HfSTe (No. 187), keeping the ReSTe lattice
functional: r²SCAN+rVV10
near-Fermi-level density of states (DOS, window half-width ≈ 0.2 eV): 0.735 states/eV per atom